Computed values

PBEsol gives SrMgInZn in R3m, #160 a wavenumber of the lowest-lying optical phonon at the Brillouin zone centre (negative if imaginary) of 79.51 cm⁻¹. PBEsol predicts that Sn4GeSi3 in R3m (+2.25% shear strain between [1-100] and [0001]) has a wavenumber of the lowest-lying optical phonon at the Brillouin zone centre (negative if imaginary) of 26.78 cm⁻¹. SevenNet-l3i5 (machine-learned potential) predicts that fluorite-type PtIn₂ has a wavenumber of the lowest-lying optical phonon at the Brillouin zone centre (negative if imaginary) of 114.1 cm⁻¹. r2SCAN predicts that Au₂HgSiS₃Se in Cm, #8 has a wavenumber of the lowest-lying optical phonon at the Brillouin zone centre (negative if imaginary) of 17.14 cm⁻¹. PET-OMat-S (machine-learned potential) predicts that Cd₂HgZnS₄ in R3m, #160 (+2% uniaxial deformation along [11̄00]) has a wavenumber of the lowest-lying optical phonon at the Brillouin zone centre (negative if imaginary) of 26.98 cm⁻¹. Stillinger-Weber (force field) predicts that Zn₄SSe₂Te in P3m1, #156 has a wavenumber of the lowest-lying optical phonon at the Brillouin zone centre (negative if imaginary) of 51.88 cm⁻¹. PBEsol gives Li₂Zn₃Al in R3̄m, #166 a wavenumber of the lowest-lying optical phonon at the Brillouin zone centre (negative if imaginary) of 66.01 cm⁻¹, a ρph(300 K) in the ab plane of 12.16 micro-ohm cm, a c-axis electron-phonon resistivity at 300 K of 11.50 micro-ohm cm, a total EPC strength λ of 0.371 and an electronic MFP λe (T = 300 K) of 11.72 nm. r2SCAN gives Tl₃VO₄ in Imm2, #44 (+0.75% uniaxial deformation along [100]) a wavenumber of the lowest-lying optical phonon at the Brillouin zone centre (negative if imaginary) of 23.06 cm⁻¹, a mean high-frequency relative permittivity of 5.195 and a long-wavelength index of refraction (isotropic average) of 2.279. HSE06 predicts that TiZnIn₂ in P4/mmm, #123 (at the lattice parameters of ScZnIn₂) (remark: doubtful: differences from other cells or methods may come from unequal k-meshes, smearings or other settings) has a wavenumber of the lowest-lying optical phonon at the Brillouin zone centre (negative if imaginary) of 78.75 cm⁻¹. PBEsol gives Sn₄PbGeSi₂ in Cm, #8 a wavenumber of the lowest-lying optical phonon at the Brillouin zone centre (negative if imaginary) of 18.62 cm⁻¹. PBEsol predicts that Ta₂Pd in Fmmm, #69 has a wavenumber of the lowest-lying optical phonon at the Brillouin zone centre (negative if imaginary) of 86.42 cm⁻¹, a total EPC strength λ of 0.514 and an electronic MFP λe (T = 300 K) of 5.592 nm. PET-OMAD-S (machine-learned potential) predicts that Hf2TiPt9 in P-3m1 (-0.75% biaxial strain in the (0001) plane) has a wavenumber of the lowest-lying optical phonon at the Brillouin zone centre (negative if imaginary) of 77.81 cm⁻¹. r2SCAN predicts that Ge₅SSe₂Te₂ in R3m, #160 has a wavenumber of the lowest-lying optical phonon at the Brillouin zone centre (negative if imaginary) of 35.00 cm⁻¹. PBEsol gives LiSrP in P4/nmm, #129 a wavenumber of the lowest-lying optical phonon at the Brillouin zone centre (negative if imaginary) of 101.8 cm⁻¹. PBEsol predicts that In₂MnHgF₆ in Fm3̄m, #225 has a wavenumber of the lowest-lying optical phonon at the Brillouin zone centre (negative if imaginary) of -92.02 cm⁻¹. Experimentally, AgAlS2 (chalcopyrite, I-42d) has a refractive index of 2.3. r2SCAN gives AgAlS₂ in P3m1, #156 a wavenumber of the lowest-lying optical phonon at the Brillouin zone centre (negative if imaginary) of 34.46 cm⁻¹, a mean high-frequency relative permittivity of 6.811, a long-wavelength index of refraction (isotropic average) of 2.610 and a Δn (ne − no) of 0.193. r2SCAN+D4 predicts that Zn4S3Se in Pmm2 has a wavenumber of the lowest-lying optical phonon at the Brillouin zone centre (negative if imaginary) of 69.31 cm⁻¹, a mean high-frequency relative permittivity of 5.674 and a long-wavelength index of refraction (isotropic average) of 2.382. HSE06 predicts that LuPtP in P6̄m2, #187 (at the lattice parameters of YPtP) has a wavenumber of the lowest-lying optical phonon at the Brillouin zone centre (negative if imaginary) of 57.84 cm⁻¹. HSE06 predicts that delafossite PdCoO₂ in R3̄m, #166 (-0.75% uniaxial deformation along [11̄00]) has a wavenumber of the lowest-lying optical phonon at the Brillouin zone centre (negative if imaginary) of 171.8 cm⁻¹. GAM predicts that SrCa₂Se₃ in P3̄m1, #164 has a wavenumber of the lowest-lying optical phonon at the Brillouin zone centre (negative if imaginary) of 70.31 cm⁻¹, a mean high-frequency relative permittivity of 5.220, a long-wavelength index of refraction (isotropic average) of 2.285 and a Δn (ne − no) of 0.003. PET-OMat-S (machine-learned potential) predicts that YScCuAg in F4̄3m, #216 has a wavenumber of the lowest-lying optical phonon at the Brillouin zone centre (negative if imaginary) of 65.85 cm⁻¹. r2SCAN predicts that Mo₂Si₃C₅ in R3m, #160 (ε_biax = +2% in the (0001) plane, all other strains zero) has a wavenumber of the lowest-lying optical phonon at the Brillouin zone centre (negative if imaginary) of 82.26 cm⁻¹. PBEsol predicts that FePd₃Al₄ in P4/mmm, #123 has a wavenumber of the lowest-lying optical phonon at the Brillouin zone centre (negative if imaginary) of 82.23 cm⁻¹. PBEsol gives YInCO in R3̄m, #166 a wavenumber of the lowest-lying optical phonon at the Brillouin zone centre (negative if imaginary) of 64.27 cm⁻¹. PBEsol gives Zr₂VC₃ in Immm, #71 a wavenumber of the lowest-lying optical phonon at the Brillouin zone centre (negative if imaginary) of 154.0 cm⁻¹, a total EPC strength λ of 1.233 and an electronic MFP λe (T = 300 K) of 1.814 nm. MACE-MPA-0 (machine-learned potential) gives ScHf3Ti2 in P-62m a wavenumber of the lowest-lying optical phonon at the Brillouin zone centre (negative if imaginary) of 83.74 cm⁻¹. HSE06 predicts that ordered Cd₀.₂₅Zn₀.₇₅Se in R3m, #160 (pressure: 3 GPa) has a wavenumber of the lowest-lying optical phonon at the Brillouin zone centre (negative if imaginary) of 31.92 cm⁻¹. r2SCAN+D3(BJ) predicts that CrSiTe₃ in R3̄, #148 has a wavenumber of the lowest-lying optical phonon at the Brillouin zone centre (negative if imaginary) of 81.17 cm⁻¹. optPBE-vdW predicts that rock-salt ZrN in Fm-3m (+2.25% shear strain between [001] and [110]) has a wavenumber of the lowest-lying optical phonon at the Brillouin zone centre (negative if imaginary) of 472.5 cm⁻¹. PBEsol gives Ti₃S in R3̄c, #167 a wavenumber of the lowest-lying optical phonon at the Brillouin zone centre (negative if imaginary) of 46.25 cm⁻¹. PBEsol gives Ca₂Os₂Ge₂C in C2/m, #12 (at the lattice parameters of Ca₂Fe₂Ge₂C) a wavenumber of the lowest-lying optical phonon at the Brillouin zone centre (negative if imaginary) of 119.8 cm⁻¹. PET-OMAD-S (machine-learned potential) predicts that Ga₂AlN₂P in Cm, #8 has a wavenumber of the lowest-lying optical phonon at the Brillouin zone centre (negative if imaginary) of 135.5 cm⁻¹.